First-principles data

- Ti2TaSn in P4/mmm: DFT-HSE06 density of electronic states g(E) within roughly 0.2 eV on either side of the Fermi level 0.463 states/eV per atom, mean Fermi velocity ⟨v_F⟩ 4.897 10⁵ m/s, Hill shear modulus 66.51 GPa, E_VRH 173.1 GPa, stiffness matrix element C11 194.1 GPa, stiffness matrix element C12 139.6 GPa
- CdSc3Ag2 in P4/mmm: TPSS density of electronic states g(E) within roughly 0.2 eV on either side of the Fermi level 0.887 states/eV per atom